{"formula": "CrSn4", "sg": "Im-3m", "case": "at the lattice parameters of CrAl4", "xc": "HSE06", "theoretical electronic band gap [eV]": 0.00}
{"formula": "NbW2Si6", "sg": "C222", "xc": "rev-vdW-DF2", "theoretical electronic band gap [eV]": 0.00}